Al(CH3CH(CH2)CH3)2F* decomposition to Al(CH3CH(CH2)CH3)2* + F* on the Al termination of Al3Ti(110) was studied in r2SCAN+rVV10//rev-vdW-DF2 (remark: the same calculation in rev-vdW-DF2 missed its lab check; only an estimate, as no saddle converged), where its energy barrier for the surface reaction from the adsorbed initial state equals 0.60 eV and its TS energy vs. gas-phase reactant equals -1.18 eV.
CH3NH(ads) → CH3N(ads) + H(ads) on ε-TaN(10-11) (N termination) was studied in optB88-vdW//rev-vdW-DF2 (remark: the same calculation in rev-vdW-DF2 missed its lab check), where its energy barrier for the surface reaction from the adsorbed initial state equals 0.87 eV.